First-principles data

- Ru2Co2NiAl5 (R-3m, No. 166), (11-20) surface, t_film = 8.2 Å: SevenNet-l3i5 (machine-learned potential) surface energy 1.84 J/m^2
- SrPuO4 (R-3m, No. 166): N12 (remark: doubtful) DOS within ~0.4 eV of EF 0.608 states/eV per atom, spin polarization near the Fermi level 99.99 %
- WMo3S3Se5 (Cm), neutral Mo vacancy (next to 4 S and 2 Se), 24-atom cell: PBEsol0 calculated largest spacing between adjacent energy levels near the Fermi level 1.119 eV, calculated energy gap between occupied and unoccupied states 1.119 eV
- K2RbAuBr2 (Imm2, No. 44): BEEF-vdW calculated electronic band gap 3.30 eV
- In2SnS (I-42d), (110) surface, 6.6 Å film: HSE03+SOC VBM depth below vacuum 4.59 eV
- In2Al3P3As2 (Imm2): GGA-PBEsol V/N 23.2 Å3/atom
- Na5H4F (C2/m, No. 12): optB88-vdW effective mass of electrons 0.56 m₀
- Sc2In2GaN5 (Immm, No. 71), neutral fluorine at an interstitial site, relative to the pure elements, supercell of 30 atoms: HSE (remark: doubtful: it includes the strain energy of another functional's geometry) defect formation energy -0.40 eV
- Sc3O (R-3c, No. 167): r²SCAN lattice constant a 5.640 angstrom, unit-cell parameter c 15.49 angstrom
- HfPtSi (P2_1/m, No. 11), (010) surface, t_film = 7.8 Å: HSE electron work function 4.56 eV
- Ti6PdSn (Pm-3), neutral Sn-on-Ti antisite, 32-atom cell: HSE DOS within ~0.4 eV of EF 0.656 states/eV per atom
- Cu2CdSiTe4 (Pmn2_1, No. 31): SevenNet-l3i5+D3(BJ) (machine-learned potential) bulk elastic modulus 54 GPa
- GaN: HSE calculated largest spacing between adjacent energy levels near the Fermi level 3.201 eV, calculated energy gap between occupied and unoccupied states 3.201 eV; vs experiment: band gap = 3.4 eV (bulk)
- MoMn2Al, (110) film, about 8 Å thick, with Ga for the outermost Al: PBEsol+DMFT calculated electronic band gap 0.00 eV
- ordered In0.25Al0.75P (Pm, No. 6), substitutional silicon impurity at the aluminum site (site 2 of 3), 1 in every 12 substituted: HSE (remark: doubtful: it includes the strain energy of another functional's geometry) substitution energy 2.35 eV
- TaSn3Se8 (P-3m1, No. 164), neutral vacancy on the tin sublattice (site 2 of 2), cell size N_atoms = 36: r2SCAN+D3(BJ) DOS within ~0.4 eV of EF 0.498 states/eV per atom
- NbV2Mo (P4/mmm, No. 123), neutral niobium-on-molybdenum antisite defect, cell size N_atoms = 32: r²SCAN average outward displacement of the defect's nearest neighbors 0.040 angstrom, greatest distance moved by any host atom 0.040 angstrom
- GaAlSe3, neutral vacancy on the aluminum sublattice in a sheet, cell size N_atoms = 60: HISS (remark: doubtful) CBM depth below vacuum 5.84 eV
- gamma-Y2Si2O7: r2SCANh calculated largest spacing between adjacent energy levels near the Fermi level 6.512 eV, calculated energy gap between occupied and unoccupied states 6.512 eV
- ilmenite-type ZnSiO3 (R-3), Cr substituting for Si, 1 in 8: HSE12s calculated energy gap between occupied and unoccupied states 2.987 eV, net spin magnetic moment per cell 2 Bohr magnetons, highest spin moment of any atom 2.058 Bohr magnetons
- Pt4S3Te5 (P3m1): TASK DOS within ~0.4 eV of EF 0.294 states/eV per atom
- Ag6TeO8 (R-3): mBEEF DOS within ~0.4 eV of EF 0.370 states/eV per atom
- KMnO4 (Pnma, No. 62), (001) surface, t_film = 3.7 Å: HSE nearest-neighbor distance averaged over all atoms 1.785 angstrom, geometric slab thickness excluding atomic radii 3.070 angstrom, closest atom–atom distance 1.569 angstrom
- Gadox (Gd2O2S), (11-20) surface, t_film = 5.7 Å: r²SCAN surface energy 1.29 J/m^2